PBEsol run on rhombohedral In₂CTe (space group R3m) finished: a = 3.943 Å, lattice constant c = 21.67 Å, mass density = 6.304 g/cm^3, average distance from each atom to its closest neighbor = 2.359 Å, minimum nearest-neighbour distance = 2.170 Å
PBEsol run on hexagonal K₂CuTiS₄ (space group P6̄m2) finished: a = 4.064 Å, lattice constant c = 13.22 Å
PBE run on HfTaSe4, sheet finished: a = 3.621 Å, b-axis lattice constant = 6.298 Å, average distance from each atom to its closest neighbor = 2.630 Å, thickness d from the bottommost to the topmost atom = 3.257 Å, mean nearest-neighbour (NN) distance of hafnium for a coordination number of 6 = 2.673 Å
PBE+D3(BJ) run on trigonal Ge₂SSe₃ (space group P3m1), point defect Sb_Se (site 1 of 3), 1 in every 12 substituted finished: a = 3.600 Å, lattice constant c = 11.75 Å, average distance from the dopant site to its 3 nearest neighbors = 2.538 Å, relative change in volume per atom = 1.944 %
PBE run on Sn2S3Te (space group Ima2), Ti substituting for Sn (next to 4 S and 2 Te), 1 in 8 finished: a = 7.650 Å, lattice constant c = 7.555 Å, average distance from the dopant site to its 6 nearest neighbors = 2.582 Å, relative change in volume per atom = -1.615 %
PBEsol run on orthorhombic ZrTiSi₄ (space group Amm2) finished: a = 3.608 Å, b-axis lattice constant = 3.594 Å, lattice constant c = 14.01 Å, mass density = 4.596 g/cm^3, average distance from each atom to its closest neighbor = 2.528 Å, minimum nearest-neighbour distance = 2.401 Å
PBE run on trigonal MgCdSSe (space group P3m1) finished: a = 4.227 Å, lattice constant c = 6.832 Å, mass density = 3.891 g/cm^3, average distance from each atom to its closest neighbor = 2.523 Å, mean nearest-neighbour (NN) distance of selenium for a coordination number of 4 = 2.608 Å
PBE run on Ru (elemental ruthenium), (101̄0) thin film, around 9 Å in thickness finished: a = 2.721 Å, b-axis lattice constant = 4.298 Å, average distance from each atom to its closest neighbor = 2.621 Å, thickness d from the bottommost to the topmost atom = 7.594 Å
PBE+D3(BJ) run on rhombohedral GaS (gallium monosulfide) (space group R3̄m), point defect Ge_Ga, +2.4% (0001) epitaxial strain, dopant fraction 1/14 finished: a = 3.703 Å, lattice constant c = 22.73 Å, average distance from the dopant site to its 4 nearest neighbors = 2.480 Å, relative change in volume per atom = 0.164 %
PBEsol run on RbBr, (001) film, about 10 Å thick finished: a = 4.838 Å, average distance from each atom to its closest neighbor = 3.403 Å, thickness d from the bottommost to the topmost atom = 6.842 Å
r²SCAN run on rhombohedral ferric fluoride (space group R3̄c), point defect O_F, 1 in every 24 substituted (remark: not the ground state) finished: a = 5.027 Å, lattice constant c = 13.38 Å, average distance from the dopant site to its 2 nearest neighbors = 1.789 Å, relative change in volume per atom = -0.516 %
PBE run on CuPt-type InAlP₂ finished: a = 4.047 Å, lattice constant c = 19.86 Å